Simulation summary

pristine W(110) compared to a-SiO₂ with a surface OH density of 4.1 per nm², initial uptake of dichlorobis(cyclopentadienyl)hafnium after the inhibitor bis(dimethylamino)dimethylsilane (100 Pa; a layer with a one-molecule gap in each cell wherever it stays), gas-phase precursor at a pressure of 10 Pa | transition-state theory on optB88-vdW//r²SCAN+rVV10 (no better than guessing on published processes) (remark: r2SCAN+rVV10 missed its lab check on sticking probabilities; first steps on ideal surfaces, not a film's selectivity; one patch of a glass that a learned potential made; the reference surface relaxed to a lower form; the slab has a lower form; this approach missed its lab check on selectivity; uptake on SiO2 may be too high; uptake on W(110) may be too high) | log10 of the uptake rate ratio of W(110) to SiO₂ at 150 °C 7.7